DFT results

La<sub>4</sub>YAu<sub>5</sub> (space group No. 123) / DFT-r2SCAN / density of states within about 0.2 eV of the Fermi level 0.750 states/eV per atom
Zr3Ru2Si4 (space group C2/m), (010) surface, 4.0 Å film / DFT-r2SCAN / density of states within about 0.2 eV of the Fermi level 0.775 states/eV per atom
K<sub>4</sub>PdAs<sub>2</sub>(0001) surface (space group No. 166), 9.2 Å thin film / DFT-r2SCAN / density of states within about 0.2 eV of the Fermi level 0.789 states/eV per atom
Mg<sub>2</sub>ScZn (space group No. 139) / DFT-HSE06 / density of states within about 0.2 eV of the Fermi level 0.332 states/eV per atom
NiSi<sub>2</sub>(311) surface (space group No. 225), 19.5 Å thin film / DFT-r2SCAN / density of states within about 0.2 eV of the Fermi level 0.231 states/eV per atom
BaPtAuBiSb(010) surface (space group No. 11), 9.6 Å thin film / MVS / density of states within about 0.2 eV of the Fermi level 0.356 states/eV per atom
L12 TiPt<sub>3</sub>(311) surface (space group No. 221), 3.5 Å thin film / DFT-PBEsol / density of states within about 0.2 eV of the Fermi level 0.929 states/eV per atom
TiPtAuCu (space group No. 119) / WC (remark: doubtful: the average over energy may be far from the value at the Fermi level itself, and can even change the other way) / density of states within about 0.2 eV of the Fermi level 0.872 states/eV per atom
GaAl<sub>2</sub>C(10-10) surface (space group No. 194), 13.2 Å thin film / DFT-HSE06 / density of states within about 0.2 eV of the Fermi level 0.134 states/eV per atom
Y<sub>2</sub>PtTe(11-20) surface (space group No. 160), 6.2 Å thin film / r2SCAN+SOC / density of states within about 0.2 eV of the Fermi level 0.397 states/eV per atom
MgSn<sub>2</sub>Sb<sub>2</sub>(100) surface (space group No. 36), 7.1 Å thin film / DFT-PBEsol / density of states within about 0.2 eV of the Fermi level 0.314 states/eV per atom
IrCoGe<sub>4</sub>(101) surface (space group No. 123), 6.6 Å thin film / DFT-HSE06 / density of states within about 0.2 eV of the Fermi level 0.400 states/eV per atom
BaCu<sub>4</sub>P<sub>2</sub> (space group No. 166) / r2SCAN+SOC / density of states within about 0.2 eV of the Fermi level 0.238 states/eV per atom
MnNiSn (space group F-43m), (110) surface, 8.2 Å film / DFT-PBEsol / density of states within about 0.2 eV of the Fermi level 0.664 states/eV per atom / largest spin moment on one atom 3.698 μB
YIr4Ge6 (space group I-42m), (100) surface, 9.9 Å film / DFT-r2SCAN / density of states within about 0.2 eV of the Fermi level 0.361 states/eV per atom
UBiTe(001) surface (space group No. 129), 8.9 Å thin film / DFT-PBEsol / density of states within about 0.2 eV of the Fermi level 2.573 states/eV per atom / spin polarisation near the Fermi level 90.63 % / largest spin moment on one atom 2.468 μB